{"formula": "ZnAs4", "sg": "P21/c", "xc": "DFT (PBEsol)", "calculated bandgap [eV]": 0.00}
{"formula": "intermetallic AuCuIn", "sg": "I4mm", "case": "Zn_Cu center, substitution level 1/9", "xc": "vdW-DF-cx", "DOS near EF (about ±0.4 eV) [states/eV per atom]": 0.304}
{"formula": "KP2BiSe6", "sg": "P21", "case": "neutral Se vacancy (site 2 of 6), 40-atom cell", "xc": "B3PW91", "calculated largest Eg near the Fermi energy [eV]": 2.637, "calculated energy of the lowest unoccupied state relative to the highest occupied state [eV]": 2.637}
{"formula": "Ba2ZrTiO6", "sg": "P4mm", "case": "Ta substituting for Zr, 1 in 4", "xc": "HSE06 hybrid DFT", "remark": "doubtful: it includes the strain energy of another functional's geometry", "ΔE_sub [eV]": 2.36}
{"formula": "Rb2IrO2F4", "sg": "C2/m", "case": "Se substituting for O, 1 in 8", "xc": "r2SCAN meta-GGA", "total spin moment per cell [μB]": 4, "highest spin magnetic moment among all atomic sites [μB]": 0.555}
{"formula": "LaScNiP2", "sg": "P63mc", "case": "(10-10) surface, 3.5 Å film", "xc": "r2SCAN meta-GGA", "specific surface energy [J/m2]": 1.55}
{"formula": "calcium lead telluride CaPb2Te3", "case": "(010)-oriented film, ~10 Å thick, outermost Ca replaced by Zn", "xc": "r2SCAN meta-GGA", "conduction band minimum below the vacuum level [eV]": 4.42}
{"formula": "cesium strontium cadmium chloride Cs2SrCdCl6", "sg": "Fm-3m", "case": "neutral V_Cs center, 30-atom simulation cell", "xc": "vdW-DF2", "remark": "doubtful", "total spin moment per cell [μB]": 0.452, "highest spin magnetic moment among all atomic sites [μB]": 0.059}
{"formula": "lead cadmium tin sulfide PbCdSnS3", "sg": "P3m1", "case": "neutral S_Pb center, 24-site supercell, all Δμ = 0 relative to the elemental phases", "xc": "SCAN", "remark": "doubtful: it includes the strain energy of another functional's geometry", "E_f [eV]": 1.52}
{"formula": "intermetallic NbWMo6", "sg": "P4/mmm", "case": "neutral V_W center, 32-atom simulation cell", "xc": "HSEsol", "DOS near EF (about ±0.4 eV) [states/eV per atom]": 0.493}
{"formula": "calcium nickel carbide Ca2NiC2", "sg": "P-3m1", "xc": "r2SCAN meta-GGA", "DOS near EF (about ±0.2 eV) [states/eV per atom]": 0.480, "G_Hill [GPa]": 23.72, "Hill-averaged Young's modulus [GPa]": 64.73, "Poisson's ratio νH in the Hill approximation": 0.364}
{"formula": "La2Ni3IrSn4", "sg": "C222", "case": "Al substituting for Sn (site 2 of 3), 1 in 12", "xc": "HSE06 hybrid DFT", "DOS near EF (about ±0.4 eV) [states/eV per atom]": 0.496}
{"formula": "SrPdZnGa2", "sg": "I-4m2", "case": "(100) surface, 4.4 Å film", "xc": "HSE06 hybrid DFT", "DOS near EF (about ±0.2 eV) [states/eV per atom]": 0.475}
{"formula": "Ge3ZnO4", "sg": "Pm", "xc": "rVV10", "atomic volume [Å3/atom]": 16.1}
{"formula": "Cs3AgF4", "sg": "Immm", "case": "(100) surface, 4.0 Å film", "xc": "HSE06 hybrid DFT", "specific surface energy [J/m2]": 0.12}
{"formula": "Y5CuTe4", "sg": "I4/m", "xc": "HSE06 hybrid DFT", "DOS near EF (about ±0.2 eV) [states/eV per atom]": 0.305}